Simulation summary

Compound, System, Functional, Remark, Result
gas-phase reaction Si(nPr)(OMe)3 → SiH(nPr)(OMe)2 + HCHO, -, ωB97M-V//PBE0-D3(BJ), not checked against measurements, reaction enthalpy at 298 K 206.4 kJ/mol; Gibbs energy of reaction at 298 K and 1 bar 159 kJ/mol; Gibbs energy of reaction at 500 K and 1 bar 126 kJ/mol; Gibbs energy of reaction at 700 K and 1 bar 92 kJ/mol
gas-phase reaction Cu(Me-amd)2 + H2O → Cu(OH)(Me-amd) + HMe-amd, "Me-amd: N,N'-dimethylacetamidinato", PBE0-D3(BJ), not checked against measurements, reaction enthalpy at 298 K 56.6 kJ/mol; reaction entropy at 298 K and 1 bar 35 J/(mol K)
gas-phase reaction IrF3 + H2 → IrHF2 + HF, -, PBE0-D3(BJ), not checked against measurements, reaction enthalpy at 298 K -111.4 kJ/mol; reaction entropy at 298 K and 1 bar 16 J/(mol K)
gas-phase reaction Hf(MeCp)2(CH3)2 + HOSiH2OSiH2OH → Hf(OSiH2OSiH2OH)(MeCp)2(CH3) + CH4, second reactant: a molecular model of a pair of neighbouring silanols; surface modeled: silica, r2SCAN-D4//ωB97X-D3(BJ), not checked against measurements, reaction enthalpy at 298 K -213.1 kJ/mol
homogeneous gas reaction in which CuI and Zn(C2H5)2 swap ligands to yield Cu(C2H5) and Zn(C2H5)I, -, r2SCAN-D4//ωB97X-D3(BJ), not checked against measurements, reaction enthalpy at 298 K -13.1 kJ/mol
gas-phase reaction MoF6 + H2O → MoF5(OH) + HF, -, r2SCAN-D4//PBE0-D3(BJ), not checked against measurements, reaction enthalpy at 298 K 17.1 kJ/mol
gas-phase reaction TiCp2Me2 + H2 → TiCpHMe2 + CpH, -, ωB97M-V//PBE0-D3(BJ), not checked against measurements, reaction enthalpy at 298 K 160.5 kJ/mol; Gibbs energy of reaction at 298 K and 1 bar 131 kJ/mol; Gibbs energy of reaction at 500 K and 1 bar 113 kJ/mol; Gibbs energy of reaction at 700 K and 1 bar 96 kJ/mol
bimolecular gas-phase addition step Si2H6 + MoO2F2 → Mo(SiH3O)2F2, -, r2SCAN-D4//ωB97X-D3(BJ), not checked against measurements, reaction enthalpy at 298 K -77.4 kJ/mol